First-principles data

monoclinic Hf2KO6Ru in #12
functional: GGA-PBE
average distance from the Ru site to its 6 nearest neighbors: 2.063 angstrom